Computed values

compound, space group, system, theory, remark, result
RuAl2, I4/mmm, "Ti substituting for Al, 1 in 18", r2SCAN, -, substitutional energy 0.60 eV
FeCoPt₂, "I4/mmm, No. 139", "neutral vacancy on the Fe sublattice (VFe), 32 atoms/cell", r2SCAN, -, mean radial displacement of the defect's first coordination shell (positive outward) -0.007 Å; maximum host-atom displacement 0.044 Å
ScMoO₂ (11-20) surface, "R-3m, No. 166", 4.5 Å thick film, r2SCAN+rVV10, "doubtful: a missing or small moment may come from starting with too little spin, or none", electron work function 2.76 eV
Pd₃AuZn₄, "P4/mmm, No. 123", -, PET-OMat-S (machine-learned potential), -, K0 129 GPa